scheelite-type NaO4I (space group I41/a), (001) surface, 5.9 Å film by PBE0@PBE -> calculated band-gap energy 5.40 eV
orthorhombic InSc3YN5(010) slab (space group #44), 4.6 Å film by optB88-vdW (remark: doubtful: it includes the strain energy of another functional's geometry) -> surface formation energy 1.19 J/m^2
PtAgCuZn (space group Pmm2), (110) surface, 8.9 Å film by optB86b-vdW (remark: doubtful: it includes the strain energy of another functional's geometry) -> surface formation energy 1.32 J/m^2
cubic vanadium metal (V) (space group #229), (110) slab, 16.7 Å film by PBEsol -> DOS near E_F (about ±0.2 eV) 1.646 states/eV per atom
cubic AlMn3C (space group #221) by PBE -> volume 11.0 Å³ per atom
orthorhombic CdMgSSe (space group #25), Sb on the Se site (site 1 of 3), 1 in 6 by SevenNet-0 (machine-learned potential) -> substitutional energy 2.37 eV
germanium(II) sulfide (GeS), 2D form by HSE06 -> ionization potential 5.38 eV
MoTe2 (space group P21/m), sheet, 1 layer by r2SCAN -> DOS near E_F (about ±0.2 eV) 0.226 states/eV per atom
PtAu, (110) slab, about 8 Å thick, with Al for the outermost Au by LDA -> work function Φ 5.03 eV
GeSi5N8 (space group I-4), neutral N vacancy (next to 1 Ge and 2 Si), 28-atom cell by r2SCAN -> average nearest-neighbor outward relaxation at the defect site -0.083 Å, max. displacement of host atoms 0.341 Å
trigonal NbTaC(11-20) slab (space group #156), 6.2 Å film by MACE-MPA-0 (machine-learned potential) -> surface formation energy 2.90 J/m^2
rhombohedral bismuth(III) telluride (Bi2Te3) (space group #166), 2D form, 2 layers by LDA -> EA 4.69 eV [observed: Bi2Te3 (R-3m): electron affinity = 5.2 eV]
ZrTiN (space group Pmn21), (100) surface, 7.8 Å film by LDA -> DOS near E_F (about ±0.2 eV) 0.836 states/eV per atom
Pd5CdAs (space group P4/mmm) by r2SCAN -> DOS near E_F (about ±0.4 eV) 0.351 states/eV per atom
orthorhombic In3PAs2 (space group #44), neutral missing In atom (next to 3 As and 1 P), 30-atom cell, from the pure elements by PBE -> defect formation enthalpy ΔH_f 3.57 eV
monoclinic InSc2N3(100) slab (space group #12), 9.5 Å film by PBE (remark: doubtful: it includes the strain energy of another functional's geometry) -> surface formation energy 2.09 J/m^2